Calculated properties

Crystal  Theory  Formation energy [eV per atom]  measured
rutile-type RuO$_{2}$  DFT (PBEsol)  -1.16  formation enthalpy = -72.8 kcal/mol (298 K)